| Compound | Space group | Case | Method | Remark | Result |
|---|---|---|---|---|---|
| BaSrGeSe4 | Pm | - | DFT (r2SCAN) | - | ρ_calc 4.798 g/cc; mean NN distance 2.591 Å; a-axis length 7.115 Å; b lattice parameter 7.088 Å; length of lattice vector c 8.866 Å; conventional-cell β 108.2 degrees |
| Ba₂BiNbO₆ | C2/m, No. 12 | - | r2SCAN+D3(BJ) | - | heat of formation -2.74 eV/atom |
| omega-Nb | P6/mmm, No. 191 | +3% uniaxial strain along [1-100] | HSEsol | without LO-TO splitting | highest phonon wavenumber at q = 0 (without LO–TO splitting) 203 cm⁻¹ |
| Y₂N | R3̄m, No. 166 | - | rVV10 | without LO-TO splitting | highest phonon wavenumber at q = 0 (without LO–TO splitting) 360 cm⁻¹ |
| HfZrSn2Se8 | I-4m2 | - | hybrid DFT (HSE06) | - | computed energy gap 0.80 eV |
| SrIr₂As₂ | I4/mmm, No. 139 | - | DFT (PBEsol) | - | C33 110.2 GPa; C44 4.71 GPa; direction-averaged Drude plasma frequency 4.375 eV; intraband plasma energy for polarisation parallel to the basal plane 3.999 eV; c-axis Drude plasma frequency 5.045 eV; orientation-averaged ρλ product 15.23 10⁻¹⁶ Ω m² |
| BaPb₂F₆ | Immm, No. 71 | - | DFT (PBEsol) | - | heat of formation -2.86 eV/atom |
| Ca₂AlGeP | P2₁/m, No. 11 | - | PBEsol+D3(BJ) | doubtful: it includes the strain energy of another functional's geometry | heat of formation -0.79 eV/atom |
| AlB₄N₅ | I4̄m2, No. 119 | - | DFT (PBEsol) | - | heat of formation -1.18 eV/atom |
| B₂CSe | I4̄2d, No. 122 | - | MN12-L | - | computed E_g^dir 1.224 eV |
| CsRbK₂Au₂Sb₂ | Pm, No. 6 | -0.5% biaxial strain in the (001) plane | PBE0 | - | computed E_g^dir 2.276 eV |
| MoV₂S₆ | R3̄, No. 148 | +0.8% uniaxial strain along [11-20] | r2SCAN+rVV10 | - | V/N 17.4 Å³ per atom |
| RbLi₂YCl₆ | R3̄, No. 148 | - | TPSSh | - | computed E_g^dir 6.477 eV |
| TaFePtPd | I-4m2 | +2% biaxial strain in the (001) plane, other dimensions held | MS1 | - | computed energy gap 0.00 eV |
| ordered PtGe₀.₅Si₀.₅ | Cm, No. 8 | on the lattice of Sn2GeSi | DFT (LDA) | doubtful | Fermi velocity averaged over the Fermi surface 6.857 10⁵ m/s |
| YCoH₆ | R3̄m, No. 166 | - | r2SCAN0 | - | computed energy gap 3.50 eV |
| LaPtSn2Si | I4mm | - | DFT (r2SCAN) | - | density of states within about 0.2 eV of the Fermi energy 0.263 states/eV per atom |
| CdSeO₄ | Pmn2₁, No. 31 | - | DFT (PBEsol) | - | min. optical phonon freq. at Γ (imag. as negative) 63.75 cm⁻¹; mean phonon thermal conductivity κ_ph at a temperature of 300 K 1.565 W/m-K; direction-averaged lattice contribution to the thermal conductivity at 300 K with every element isotopically pure 1.570 W/m-K |
| PbCl₄ | I4̄2m, No. 121 | at 1.5 GPa | rVV10 | - | min. optical phonon freq. at Γ (imag. as negative) 57.89 cm⁻¹ |
| YPdCdGe₂ | F222, No. 22 | - | optPBE-vdW | - | V/N 20.1 Å³ per atom |
| ordered Sc₀.₅In₀.₅N | P2/m, No. 10 | - | DFT (r2SCAN) | - | heat of formation -1.02 eV/atom |
| V4Mo2N3 | C2 | - | DFT (PBEsol) | - | density of states within about 0.2 eV of the Fermi energy 0.797 states/eV per atom; polycrystalline shear modulus in the Voigt-Reuss-Hill approximation 143.9 GPa; Young's modulus E in the Hill approximation 372.2 GPa; ν_VRH 0.293; polycrystalline longitudinal elastic wave velocity v_l 8.110 km s⁻¹; transverse elastic wave velocity in the polycrystal 4.387 km s⁻¹ |
| TaVCSi | P3̄m1, No. 164 | - | rVV10 | - | density of states within about 0.2 eV of the Fermi energy 0.467 states/eV per atom |
| Pb₅SnS₄Se₂ | P3̄m1, No. 164 | +2.4% biaxial strain in the (11-20) plane, other dimensions held | DFT (r2SCAN) | without LO-TO splitting | highest phonon wavenumber at q = 0 (without LO–TO splitting) 217 cm⁻¹ |
| InAl₂NP₂ | I4̄m2, No. 119 | - | MS2 | - | V/N 17.7 Å³ per atom |
| BiTeF | P3m1, No. 156 | +0.8% uniaxial strain along [11-20] | SevenNet-0+D3(BJ) (machine-learned potential) | doubtful: it relaxed to a cell whose proportions differ from the given one's by over 8% | energy relative to the unstrained structure 0.137 meV/atom; axial stress under uniaxial loading (tensile positive) 0.219 GPa |
| GaPS₂Se₂ | C2, No. 5 | - | DFT (LDA) | - | computed E_g^dir 1.875 eV |
| BaCa₂Mg | Fm3̄m, No. 225 | - | LDA+SOC | - | V/N 34.5 Å³ per atom |
| Y₄Co₄SiGe₃ | I4mm, No. 107 | - | DFT (r2SCAN) | - | ρ_calc 6.489 g/cc; mean NN distance 2.541 Å; a-axis length 5.629 Å; length of lattice vector c 13.53 Å; average distance d_avg from Si to the 4 nearest atoms 2.330 Å; average distance d_avg from Ge to the 4 nearest atoms 2.420 Å |
| CsKRb₂Br₄F₄ | Amm2, No. 38 | - | r2SCAN+D4 | - | low-frequency dielectric constant 10.1 |
| RhPt5 | Cmmm | +3% biaxial strain in the (010) plane | DFT (PBEsol) | - | density of states within about 0.2 eV of the Fermi energy 1.868 states/eV per atom; energy relative to the unstrained structure 22.52 meV/atom; average in-plane normal stress (+ tensile, − compressive) 7.197 GPa |
| MnGa | Cmcm, No. 63 | - | r2SCAN+rVV10 | - | density of states within about 0.2 eV of the Fermi energy 0.532 states/eV per atom; Fermi velocity averaged over the Fermi surface 5.200 10⁵ m/s; spin polarization around the Fermi energy -45.96 %; largest local magnetic moment (spin contribution) 3.514 μB |